Calculated properties

1. rhombohedral CuBiF$_4$ [R$\bar{3}$m]: SevenNet-0 (machine-learned potential) lowest Γ-point phonon frequency excluding acoustic modes (imaginary reported as negative) -74.02 cm-1
2. HgZnTe2 [P-4m2], +3% biaxial strain in the (110) plane: PET-OMat-S (machine-learned potential) lowest Γ-point phonon frequency excluding acoustic modes (imaginary reported as negative) 29.43 cm-1
3. cubic K$_2$CuMnF$_6$ [Fm$\bar{3}$m]: MACE-MPA-0 (machine-learned potential) lowest Γ-point phonon frequency excluding acoustic modes (imaginary reported as negative) 30.40 cm-1
4. L10 AuCu [P4/mmm], +1% biaxial strain in the (001) plane, other dimensions held: EAM (force field) lowest Γ-point phonon frequency excluding acoustic modes (imaginary reported as negative) 141.1 cm-1
5. tetragonal In$_2$GaAs$_3$ [I$\bar{4}$m2], -1.2% biaxial strain in the (001) plane: DFT (PBEsol) lowest Γ-point phonon frequency excluding acoustic modes (imaginary reported as negative) 47.78 cm-1
6. CaBe2As2 [P-3m1], +2% uniaxial strain along [0001], other dimensions held: PET-OMAD-S+D3(BJ) (machine-learned potential) lowest Γ-point phonon frequency excluding acoustic modes (imaginary reported as negative) 94.67 cm-1
7. δ-AuSn, +2% uniaxial strain along [11-20]: DFT (r2SCAN) lowest Γ-point phonon frequency excluding acoustic modes (imaginary reported as negative) 47.86 cm-1
8. beta-InSe: PBE+D3(BJ) lowest Γ-point phonon frequency excluding acoustic modes (imaginary reported as negative) 10.55 cm-1
9. cubic perovskite SrHfO$_3$: DFT (PBE) lowest Γ-point phonon frequency excluding acoustic modes (imaginary reported as negative) -37.66 cm-1
10. 2H-GaSb: PET-OMat-S (machine-learned potential) lowest Γ-point phonon frequency excluding acoustic modes (imaginary reported as negative) 40.24 cm-1
11. hexagonal LiRuN [P6$_3$mc]: TPSS (remark: doubtful) lowest Γ-point phonon frequency excluding acoustic modes (imaginary reported as negative) 50.32 cm-1
12. hexagonal Sc$_2$YAlO$_6$ [P$\bar{6}$m2]: SevenNet-l3i5+D3(BJ) (machine-learned potential) lowest Γ-point phonon frequency excluding acoustic modes (imaginary reported as negative) -152.1 cm-1
13. hexagonal Ge$_3$Si [P6$_3$mc]: DFT (PBE) lowest Γ-point phonon frequency excluding acoustic modes (imaginary reported as negative) 51.47 cm-1
14. LuAuSSe [I41md]: PET-MAD-S 1.6 (machine-learned potential) lowest Γ-point phonon frequency excluding acoustic modes (imaginary reported as negative) -31.44 cm-1
15. rutile SnO2 [P42/mnm], +1.6% uniaxial strain along [001]: LAK lowest Γ-point phonon frequency excluding acoustic modes (imaginary reported as negative) 130.3 cm-1
16. cubic perovskite CsCaF$_3$: DFT (PBEsol) lowest Γ-point phonon frequency excluding acoustic modes (imaginary reported as negative) 85.85 cm-1, average ε$_∞$ 2.398, n$_∞$ (orientational average) 1.549, birefringence Δn (n$_e$ − n$_o$) 0.000